Computed values

Q: What does one-shot HSE06 on r²SCAN+rVV10 orbitals and geometries give for a T-phase (P42/nmc) HfO$_{2}$ (101) film with 6 layers of metal ions and vacuum on both sides (indexed on a 3.6 × 3.6 × 5.2 Å cell, with 2 H2O taken up on each face, doped with 2 Y for Hf and 1 O vacancy per 45 Å² cell, dopants in the middle layers) (remark: not checked against measurements; the doped film is only metastable)?
A: The dopant solution energy (bixbyite Y$_{2}$O$_{3}$ consumed, monoclinic HfO$_{2}$ formed) is -0.376 eV per Y.

Q: What does one-shot HSE06 on r²SCAN+rVV10 orbitals and geometries give for a free-standing (010) film of 6 cation layers cut from polar orthorhombic (Pca21) ZrO2 (polar axis c, 2×1 cell, bare, doped with 2 Y for Zr and 1 O vacancy per 54 Å² cell, dopants in the outermost cation layer) (remark: not checked against measurements)?
A: The dopant solution energy (bixbyite Y$_{2}$O$_{3}$ consumed, monoclinic ZrO$_{2}$ formed) is 0.070 eV per Y.

Task: estimate the PBEsol on r²SCAN+rVV10 geometries result for an unsupported (001) nanosheet comprising 6 cationic layers of m-Hf$_{0.5}$Zr$_{0.5}$O$_{2}$ (P21/c) (Hf and Zr in alternate planes, 2×1 cell, bare, doped with 2 Y for Hf and 1 O vacancy per 53 Å² cell, dopants in the second cation layer at the face with the lower vacuum level before doping) (remark: not checked against measurements).
Answer: dopant solution energy (bixbyite Y$_{2}$O$_{3}$ consumed, monoclinic HfO$_{2}$ formed) 0.410 eV per Y and Δ(ΔE$_{vac}$) on doping (higher minus lower vacuum-level face of the undoped film) -0.55 eV